oxygen chemisorbed on a one-atom-thick molybdenum overlayer on platinum on the (111) face of palladium was studied in RPA (GPAW, free layers: 2, layers: 4), where its O adsorption energy at 1/4 ML equals -4.15 eV and its O adsorption energy from 1/4 to 1/2 ML equals -4.27 eV.
the insertion reaction GeH(NH2) + H3Si–Cl → H3Si–GeH(NH2)–Cl was studied in CCSD(T) (Psi4, basis: cc-pV(T+d)Z), where its reaction energy equals -74.29 kJ/mol.
the Ge diffusion step along Si(+1)–O–C (substitutional C at the Si(+2) position) at crossing 10 (139° Si–O–Si angle) of the +4.2%-strained model A Si(110)–SiO2 boundary was studied in HSE06 hybrid DFT, where its energy change in the hop equals -1.21 eV and its migration barrier equals 1.81 eV.
a Mo Σ3(111) grain boundary with a vacancy at the loose site (2-fold supercell) was studied in LDA (CP2K, on a learned potential's structure, transmission mesh ang: 130), where its specific resistance equals 0.898 fΩ m².
antimony diffusion via the Si⁰–Si²⁺–O pathway at the SiO2/Si(110) interface (model C, entry 46, d(Si–Si) = 2.36 Å, ∠Si–O–Si = 141°) was studied in PET-MAD (a learned potential, repeats: 2x2x1), where its migration barrier equals 0.33 eV.
Within RPA (VASP), O_ads on Rh/Ru(0001) capped with one monolayer of Cu (strain = +3%) is found to have a O adsorption energy from 1/2 to 1 ML of 0.32 eV.
Cu hopping along O-Si⁴⁺-O in amorphous SiO2, model B (around 70: Si-O-Si 132° and 141°) with charge +1 was studied in HSE06 (VASP, on relaxed structures, arrangements: 3, cutoff ev: 460, mesh: 1, relaxer: hse06, test path: True), where its migration barrier equals 0 eV.
Within CCSD(T) at the basis limit, the insertion B(OH) + H3Ge–OH → H3Ge–B(OH)–OH is found to have an insertion barrier of 22.38 kJ/mol and a reaction energy of -321.09 kJ/mol.
Within r²SCAN (VASP, relaxed, k points: 4, spin orbit: False), Se_i in the a-Hf0.50Si0.50 layer of a contact to Si (site 3, coordination 2 Hf + 5 Si, sample 4) is found to have a segregation energy from the bulk of -0.41 eV, a shift of the electron barrier of -0.05 eV and a volume added by the dopant of 13.1 Å³.
Within r2SCAN meta-GGA, the Ru(20-21) GB is found to have a boundary energy of 1.01 J/m², an excess volume of 0.103 Å and a specific resistance of 0.479 fΩ m².
substitutional B on Si site 2 (4 Ti and 4 Si neighbors) in the film of the amorphous Ti0.50Si0.50/Si contact (sample 3) was studied in r²SCAN (our DFT code, unrelaxed), where its segregation energy from the bulk equals -0.91 eV and its shift of the electron barrier equals 0.01 eV.
oxygen on a monolayer of Pd on Ru(0001), after 3 L of O2 at 350 K was studied in kinetic Monte Carlo on BEEF-vdW (VASP), where its oxygen coverage equals 0.00 ML.